Computed values

Compound & Symmetry & Case & Theory & Volume [Å³ per atom] \\
\hline
cubic Ag$_3$SO$_4$F & P$\bar{4}$3m & -3.6% (001) biaxial strain & LDA & 12.8 \\